Simulation summary

| formula | symmetry | system | method | result |
|---|---|---|---|---|
| Ca2RuZn3 | R-3m | - | r²SCAN | cell parameter a 5.442 Å; c 13.06 Å |
| NbCr4Ga | F-43m | Si atom occupying a Ga lattice site, 1 in 4 | r²SCAN | cell parameter a 6.779 Å; avg. dopant–NN distance (16 neighbors) 2.830 Å; relative change in mean atomic volume -0.745 % |
| InGa6P7 | R3m | - | r²SCAN | cell parameter a 3.898 Å; c 67.04 Å |
| Nb2Pd9In | P4/mmm | Cd substituting for Pd (site 4 of 4), 1 in 18 | r²SCAN | cell parameter a 3.960 Å; c 12.10 Å; avg. dopant–NN distance (12 neighbors) 2.861 Å; relative change in mean atomic volume 1.565 % |